Relaxed structures from a DFT study of these cases:
- atomic Cl on the Si-terminated IrSi(011) surface; axes b < a < c, 1.3 Cl atoms/nm²
- subsurface interstitial Cl under the Si-terminated IrSi(011) surface; axes b < a < c, 1.3 Cl atoms/nm²
- inward diffusion of Cl at the Si-terminated IrSi(011) surface; axes b < a < c, 1.3 Cl atoms/nm²
- outward diffusion of Cl at the Si-terminated IrSi(011) surface; axes b < a < c, 1.3 Cl atoms/nm²
- the transition state for diffusion of Cl into the Si-terminated IrSi(011) surface; axes b < a < c, 1.3 Cl atoms/nm²

They can include metastable forms, forms that only their symmetry keeps from distorting, and reference structures, such as a clean host or a free molecule. Many lattices were held, and may come from another functional. Learned potentials proposed many of the starting structures, and made any amorphous part.

A slab (1 Cl, 32 Ir and 32 Si atoms), relaxed in rev-vdW-DF2 with the first 20 atoms held:
65
Lattice="9.0045 0 0 -2.1388 8.7468 0 0 0 24.1" pbc="T T F"
Si 1.628 0.965 5.5
Si 7.384 2.563 5.5
Si 5.061 5.339 5.5
Si 1.812 6.936 5.5
Ir 3.87 0.513 6.288
Ir 8.356 0.492 6.288
Ir 2.784 4.865 6.288
Ir 7.303 4.887 6.288
Ir 0.675 2.987 6.55
Ir 5.194 3.008 6.55
Ir -0.377 7.381 6.55
Ir 4.108 7.36 6.55
Si 6.166 0.937 7.338
Si 2.918 2.535 7.338
Si 0.594 5.311 7.338
Si 6.351 6.908 7.338
Si 2.835 0.018 8.418
Si 8.591 1.615 8.418
Si 6.268 4.391 8.418
Si 3.02 5.989 8.418
Ir 2.892 8.31 9.146
Ir 4.024 3.934 9.229
Ir -0.554 3.912 9.304
Ir -1.543 8.266 9.257
Ir 1.866 2.112 9.407
Ir 0.809 6.355 9.356
Ir 5.288 6.435 9.436
Ir 6.407 1.998 9.499
Si 7.457 5.916 10.314
Si 4.108 1.707 10.378
Si 1.874 4.344 10.391
Si 5.294 8.718 10.379
Si 1.023 0.886 11.226
Si 4.51 4.768 11.45
Si 2.487 8.141 11.373
Si 7.72 3.285 11.469
Cl 0.924 6.674 11.758
Ir 4.353 7.105 12.285
Ir 5.59 2.743 12.439
Ir 0.828 2.878 12.482
Ir -0.901 7.788 12.488
Ir 7.952 0.781 12.596
Ir 3.314 0.958 12.585
Ir 6.778 5.357 12.554
Ir 2.441 5.055 12.707
Si 5.636 0.47 13.415
Si 3.39 3.135 13.486
Si -0.146 4.768 13.624
Si 6.209 7.448 13.789
Si 3.446 6.483 14.539
Si -0.022 2.119 14.633
Si 5.845 3.834 14.636
Si 0.103 8.158 14.612
Ir 6.713 1.631 15.283
Ir 2.299 1.727 15.291
Ir 1.113 6.015 15.311
Ir 2.414 8.528 15.364
Ir 3.571 4.239 15.55
Ir 5.674 6.072 15.595
Ir -0.986 4.154 15.718
Ir -2.061 8.628 15.721
Si 4.54 2.132 16.107
Si 1.305 3.714 16.136
Si -1.036 6.531 16.218
Si 4.612 8.124 16.224

A slab (1 Cl, 32 Ir and 32 Si atoms), relaxed in rev-vdW-DF2 with the first 20 atoms held:
65
Lattice="9.0045 0 0 -2.1388 8.7468 0 0 0 24.1" pbc="T T F"
Si 1.628 0.965 5.5
Si 7.384 2.563 5.5
Si 5.061 5.339 5.5
Si 1.812 6.936 5.5
Ir 3.87 0.513 6.288
Ir 8.356 0.492 6.288
Ir 2.784 4.865 6.288
Ir 7.303 4.887 6.288
Ir 0.675 2.987 6.55
Ir 5.194 3.008 6.55
Ir -0.377 7.381 6.55
Ir 4.108 7.36 6.55
Si 6.166 0.937 7.338
Si 2.918 2.535 7.338
Si 0.594 5.311 7.338
Si 6.351 6.908 7.338
Si 2.835 0.018 8.418
Si 8.591 1.615 8.418
Si 6.268 4.391 8.418
Si 3.02 5.989 8.418
Ir -1.591 8.332 8.998
Ir 4.009 3.941 9.241
Ir -0.502 3.851 9.302
Ir 2.882 8.284 9.287
Ir 0.825 6.307 9.394
Ir 5.317 6.417 9.429
Ir 6.378 2.029 9.456
Ir 1.894 2.063 9.481
Si 7.288 0.028 10.336
Si 4.119 1.679 10.45
Si 1.869 4.343 10.44
Si 7.447 5.623 10.362
Ir 6.912 7.626 11.443
Si 1.392 0.77 11.484
Si 7.733 3.208 11.498
Si 4.438 4.822 11.45
Si 2.446 8.054 11.542
Cl 0.67 6.833 11.848
Ir 5.492 2.828 12.348
Ir 4.397 7.121 12.402
Ir 0.889 2.847 12.461
Ir 7.789 0.954 12.63
Ir 2.369 5.182 12.693
Ir 6.835 5.217 12.706
Ir 3.396 0.976 12.79
Si 3.371 3.267 13.519
Si 5.699 0.631 13.603
Si 0.001 4.794 13.605
Si 6.501 7.498 13.731
Si 0.096 2.169 14.642
Si 5.935 3.797 14.625
Si 3.558 6.553 14.619
Si 0.369 8.267 14.644
Ir 1.261 6.09 15.32
Ir 2.423 1.82 15.394
Ir 6.876 1.698 15.505
Ir 5.83 6.121 15.527
Ir 3.697 4.307 15.597
Ir 2.596 8.606 15.574
Ir -1.85 8.667 15.593
Ir -0.86 4.221 15.681
Si 4.669 2.226 16.223
Si 1.409 3.803 16.189
Si -0.875 6.592 16.19
Si 4.83 8.143 16.262
